DFT results

Task: estimate the PBEsol+SOC result for Mo replacing Pt (site 3 of 3) in PtS [#84] (substitution level 1/16) (remark: doubtful: the moment doesn't fit the electron count, so bands are partly filled on this k-mesh).
Answer: net spin moment of the cell 3.875 μB, largest spin moment on one atom 2.550 μB and largest orbital moment on one atom, in size 0.036 μB

Q: What does r2SCAN+D4 give for a neutral vacant Al site in ordered Ga0.75Al0.25P [#2] (32-atom supercell) (remark: doubtful: the moment doesn't fit the electron count, so bands are partly filled on this k-mesh)?
A: The net spin moment of the cell is 0.571 μB and the largest spin moment on one atom is 0.090 μB.

Q: What does HLE16 give for Mg substituting for Na (site 2 of 2) in Na2CaSnBr6 [R3] (1 in 6)?
A: The net spin moment of the cell is 1 μB and the largest spin moment on one atom is 0.470 μB.

Q: What does DFT (PBEsol) give for a neutral Co-on-Ga antisite (8-fold site) in FeCo4Ga3 [P4/mmm] (32-atom cell) (remark: doubtful)?
A: The net spin moment of the cell is 25.14 μB.

Q: What does hybrid DFT (HSE06) give for Si replacing O in rutile VO2 [#136] (doped with 25% silicon)?
A: The net spin moment of the cell is 2 μB and the largest spin moment on one atom is 1.460 μB.

Task: estimate the DFT (PBEsol) result for Cd replacing Y (site 1 of 3) in B-type Y2O3 (substitution level 1/18).
Answer: net spin moment of the cell 0.998 μB and largest spin moment on one atom 0.150 μB

Task: estimate the DFT (PBEsol) result for Cd replacing W (6-fold site) in α-La2W2O9 (substitution level 1/4).
Answer: net spin moment of the cell 4 μB and largest spin moment on one atom 0.765 μB

Q: What does WC give for As replacing Ni in 2H-BaNiO3 (substitution level 1/6)?
A: The net spin moment of the cell is 1 μB and the largest spin moment on one atom is 0.313 μB.